gas-phase reaction Al(CH3)3 + cyclo[OSiH2OSiH2] → Al(OSiH2OSiH2CH3)(CH3)2, second reactant: a molecular model of a siloxane ring of two Si; surface modeled: silica | transition-state theory with Eckart tunneling on ωB97M-V//ωB97X-D3(BJ) (remark: not checked against measurements; overstated, as the saddle lies below the reactants) | log10 of the reaction efficiency k/k_coll at 100 °C in the high-pressure limit: 0.0 | log10 of the reaction efficiency k/k_coll at 200 °C in the high-pressure limit: -0.2 | log10 of the reaction efficiency k/k_coll at 300 °C in the high-pressure limit: -0.7 | log10 of the reaction efficiency k/k_coll at 400 °C in the high-pressure limit: -1.3
the gas-phase reaction CH3C(O)OH + cyclo[CH2SiH2CH2SiH2] → CH3SiH2CH2SiH2OC(CH3)O, second reactant: a molecular model of a carbosilane ring of two Si; surface modeled: a low-k organosilicate | transition-state theory with Eckart tunneling on ωB97M-V//ωB97X-D3(BJ) (remark: not checked against measurements) | log10 of the reaction efficiency k/k_coll at 100 °C in the high-pressure limit: -19.4 | log10 of the reaction efficiency k/k_coll at 200 °C in the high-pressure limit: -16.7 | log10 of the reaction efficiency k/k_coll at 300 °C in the high-pressure limit: -14.8 | log10 of the reaction efficiency k/k_coll at 400 °C in the high-pressure limit: -13.5
clean TiN(100), reaction Ru(EtCp)2 → C14H17Ru* + H* (by C-H scission, on the surface's metal atoms; Ru(EtCp)2 = bis(ethylcyclopentadienyl)ruthenium) at a full inhibitor layer of hexanethiol (bound by HexSH → C6H13S* + ½ H2; 5.6 per nm²), 1.78 nm² cell, gas at 10 Pa | transition-state theory on rev-vdW-DF2//r²SCAN+rVV10 (remark: not checked against measurements; from a constrained structure, not a true saddle; with estimated vibrations) | log10 of the reaction probability per surface collision at 250 °C: -69.6
gas-phase reaction MoO2Br2 + Si(NH2)4 → MoO2(NHSi(NH2)3)Br + HBr, second reactant: a molecular model of an amino group; surface modeled: silicon nitride | transition-state theory with Eckart tunneling on ωB97M-V//ωB97X-D3(BJ) (remark: not checked against measurements; the pair has a much lower bound form, so the molecule may stay on the site instead; another of the model's groups binds in the highest saddle, which may lie too low) | log10 of the reaction efficiency k/k_coll at 100 °C in the high-pressure limit: -5.5 | log10 of the reaction efficiency k/k_coll at 200 °C in the high-pressure limit: -5.7 | log10 of the reaction efficiency k/k_coll at 300 °C in the high-pressure limit: -5.9 | log10 of the reaction efficiency k/k_coll at 400 °C in the high-pressure limit: -6.0
amorphous TiO₂ with 4.1 OH per 100 Å² of surface, reaction [C2H5O]* + MoO2Cl2 → Cl* + [C2H5O]MoO2Cl at a full inhibitor layer of ethanol (bound by EtOH + OH* → C2H5O* + H2O; 4.1 per nm²), 1.46 nm² cell, gas at 10 Pa | transition-state theory on HSE06-D3(BJ)//r²SCAN+rVV10 (remark: not checked against measurements; no saddle was found; one patch of a glass that a learned potential made; the products lie above the transition state; with estimated vibrations) | log10 of the reaction probability per surface collision at 400 °C: 0.0
bare Ru(10-10), reaction BuSH → SBu* + H* (by S-H scission; BuSH = butanethiol), 0.92 nm² cell, gas at 10 Pa | transition-state theory on optB88-vdW//r²SCAN+rVV10 (remark: r2SCAN+rVV10 missed its lab check on sticking probabilities; an upper limit; its electronic state is in doubt; no saddle was found; r2SCAN+rVV10's magnetism here may be an artefact) | log10 of the reaction probability per surface collision at 250 °C: 0.0
gas-phase reaction Si(CH3)3(OCH3) + Si(OOH)(OSiH3)3 → Si(CH3)3(OOSi(OSiH3)3) + CH3OH, second reactant: a molecular model of a hydroperoxide; surface modeled: silica | transition-state theory with Eckart tunneling on ωB97M-V//ωB97X-D3(BJ) (remark: not checked against measurements) | log10 of the reaction efficiency k/k_coll at 100 °C in the high-pressure limit: -19.6 | log10 of the reaction efficiency k/k_coll at 200 °C in the high-pressure limit: -17.3 | log10 of the reaction efficiency k/k_coll at 300 °C in the high-pressure limit: -15.7 | log10 of the reaction efficiency k/k_coll at 400 °C in the high-pressure limit: -14.6
gas-phase ligand exchange SiHCl3 + Al(N(CH3)2)3 → SiCl3N(CH3)2 + AlH(N(CH3)2)2 | transition-state theory with Eckart tunneling on ωB97M-V//ωB97X-D3(BJ) (remark: not checked against measurements; part of the path wasn't followed, so the barrier may be higher; a far lower saddle may exist) | log10 of the reaction efficiency k/k_coll at 100 °C in the high-pressure limit: -7.7 | log10 of the reaction efficiency k/k_coll at 200 °C in the high-pressure limit: -7.4 | log10 of the reaction efficiency k/k_coll at 300 °C in the high-pressure limit: -7.2 | log10 of the reaction efficiency k/k_coll at 400 °C in the high-pressure limit: -7.0